## O6Si2Sn (C2)
AM05 results
theoretical VBM–CBM gap: 3.36 eV